When Mo(CO)6 adsorbed on a full inhibitor layer of butylphosphonic acid (bound by BuPO3H2 → PC4H10O3* + ½ H2; 5.4 per nm²) on clean W(110) surface (1.48 nm² supercell) is calculated with transition-state theory on r2SCAN+rVV10 (remark: not checked against measurements; with estimated vibrations), the Arrhenius parameter E$_{a}$ of molecular desorption at 250 °C is 0.44 eV, the log10 of the prefactor of molecular desorption in s⁻¹ at 250 °C is 16.4, the base-10 logarithm of the rate constant for desorption of the intact molecule in s⁻¹ at 150 °C is 11.2, the base-10 logarithm of the rate constant for desorption of the intact molecule in s⁻¹ at 250 °C is 12.2 and the base-10 logarithm of the rate constant for desorption of the intact molecule in s⁻¹ at 350 °C is 12.8.

When aniline adsorbed on amorphous Ta$_{2}$O$_{5}$ with 4.7×10¹⁴ OH/cm² (1.27 nm² supercell, gas pressure 10 Pa) is calculated with transition-state theory on HSE06-D3(BJ)//r2SCAN+rVV10 (remark: not checked against measurements; one patch of a glass that a learned potential made; the slab has a lower form), the log10 of the equilibrium fractional coverage by the intact molecule at 250 °C, ignoring reactions is -0.1.

We ran transition-state theory on optB88-vdW//r2SCAN+rVV10 on tris(acetylacetonato)ruthenium adsorbed on a full inhibitor layer of (dimethylamino)trimethylsilane (bound by SiMe3(NMe2) + H* → SiC3H9* + C2H7N; 2.8 per nm²) on amorphous SiO$_{2}$ with 4.1×10¹⁴ OH/cm² (1.45 nm² supercell, gas pressure 10 Pa) (remark: not checked against measurements; crowded by its periodic images; one patch of a glass that a learned potential made; the slab has a lower form; with estimated vibrations) and found that its log10 of the equilibrium fractional coverage by the intact molecule at 250 °C, ignoring reactions is -4.4.

We ran HSE06 on substitutional Sn on an Ga site with added H near the amorphous SiO$_{2}$/amorphous InGaZnO$_{4}$ interface (0.2 Å from interface 1 on the amorphous InGaZnO$_{4}$ side) (remark: one site in one model; not checked against measurements) and found that its E$_{b}$(H) referenced to H interstitial 6.0 Å inside a-InGaZnO$_{4}$, bound > 0, E$_{F}$ = E$_{V}$ of a-InGaZnO$_{4}$ is -0.22 eV, its H dissociation energy to interstitial H 6.0 Å into a-InGaZnO$_{4}$, E$_{F}$ at mid-gap of a-InGaZnO$_{4}$ is -0.22 eV and its E$_{b}$ (positive if bound) vs. interstitial H 6.0 Å into amorphous InGaZnO$_{4}$, E$_{F}$ at the conduction band minimum of amorphous InGaZnO$_{4}$ is -0.22 eV.

When an O atom (bonded to 2 Ga and 1 Zn; 3.39 Å from the defect) at interstitial H (charge -1; as H on metal; nearest metals Zn at 1.6 Å, Zn at 1.8 Å, Zn at 2.8 Å, Zn at 3.2 Å and Ga at 3.3 Å) in amorphous Ga-Zn-O with Ga:Zn = 1:2 is calculated with r²SCAN (remark: not checked against measurements; a learned potential made the glass; usually not the lowest form at this charge; includes a lasting rearrangement of the glass; without the cell's charged background, about 0.2 eV higher per unit of positive charge; with the core hole its sign may differ), the initial-state contribution to the O 1s binding energy shift from the average over O atoms in the defect-free film is 0.17 eV and the O 1s binding energy shift without final-state effects, relative to the same atom in the absence of the defect is -0.36 eV.

We ran RPBE//rev-vdW-DF2 on the elementary step AlH$_{2}$Br* → AlHBr* + H* on the Al-terminated (110) surface of γ-TiAl and found that its E$_{TS}$ − E(gas-phase reactant) is -1.47 eV.

When a Ru-on-Al substitution in cubic nickel monoaluminide (Pm$\bar{3}$m) is calculated with optB86b-vdW on r2SCAN geometries (remark: not checked against measurements), the heat of solution of ruthenium (references: bulk Ru and bulk Al) is 2.09 eV.

We ran PBEsol on HSE06 geometries on a Mg–vacancy defect pair (Mg$_{\mathrm{Zn}}$–V$_{\mathrm{Zn}}$) in zinc monoxide (charge 0, spin 1, about C1 symmetry, nucleus: Zn with 4 O at 1.94 to 2.01 Å, 2.01 Å from the atom with the most spin) and found that its ⁶⁷Zn electric quadrupole coupling e²qQ/h is 12.0 MHz and its integrated spin magnetization in the atom's Voronoi volume is 0.015 electrons.